First-principles data

ZnAlSbTe (R3m), substitutional N on the Te site (NTe) by HSE06 → transition level above valence band (0/-1) 0.05 eV, transition level below conduction band (0/-1) 2.00 eV
bixbyite In$_2$O$_3$, Mg–Si complex (MgIn–SiIn) by r2SCAN (remark: the host may rearrange around Mg_In–Si_In(+2)) → transition level above valence band (+2/+1) -0.10 eV
m-HfO$_2$, La–Li complex ($\mathrm{La_{Hf}}$–$\mathrm{Li_{i}}$) by PBE0 (remark: some electrons of La_Hf–Li_i(-1) may be the host's own) → transition level above valence band (0/-1) 6.00 eV
anatase (TiO$_2$), Cu in an interstitial position ($\mathrm{Cu_{i}}$) by DD-RSH-CAM (remark: further charges may be stable) → transition level above valence band (+3/+2) 0.88 eV, transition level below conduction band (+3/+2) 3.76 eV, transition level above valence band (+2/+1) 4.49 eV, transition level below conduction band (+2/+1) 0.15 eV